r2SCAN, from the Fermi surface predicts that Zr$_{5}$Si$_{3}$N (P6$_{3}$/mcm) has a mean plasma frequency of 2.62 eV.
r2SCAN+rVV10 predicts that Pb$_{3}$Tb$_{14}$Se$_{24}$ (C2) (remark: 4f moments left out) has a net magnetic moment μ of 0.00 Bohr magnetons per atom.
r2SCAN, harmonic predicts that La$_{2}$Ir$_{4}$ZnGe$_{3}$ (P$\bar{4}$m2) has a single-axis r.m.s. atomic displacement √⟨u²⟩ of Ge at T = 298 K (r2SCAN meta-GGA) of 0.0911 Å.
r2SCAN+rVV10 predicts that Ca$_{2}$HfN$_{2}$ (P$\bar{3}$m1) has a shear modulus of 37 GPa and a modulus of elasticity of 98 GPa.
r2SCAN+rVV10 predicts that HgCd$_{2}$Se$_{3}$ (Imm2) has a net magnetic moment μ of 0.00 Bohr magnetons per atom.
HSE06+D3 predicts that Ag$_{2}$SnTeSe$_{2}$ (Cmc2$_{1}$) (remark: with a line 80% as strong at 263 cm⁻¹) has a ν (strongest IR line, HSE06) of 162 cm⁻¹.
r2SCAN+rVV10 gives an AgTe₂Tm(0001) slab (P3̄m1) a γ$_{surf}$ of 0.55 J/m^2.
DFT-r2SCAN predicts that Ca$_{3}$NbO$_{6}$ (Cmc2$_{1}$) has a cell volume per atom of 14.7 A^3/atom.
r2SCAN+U gives TbVO$_{3}$ (Pnma) a cell volume per atom of 11.3 A^3/atom.
DFT-HSE06 gives brownmillerite dicalcium aluminate a calculated energy gap of 5.33 eV.
r2SCAN with the coupling to phonons predicts that EuGe2-type strontium digermanide has a γ (r2SCAN) of 0.76 mJ/(mol K²).
AMSET (on r2SCAN's bands) gives Ca3AlSb3 (Pnma) a photodiode electron mobility μ$_{n}$ of 92.2 cm²/Vs and a hole mobility in the photodiode of 96.1 cm²/Vs.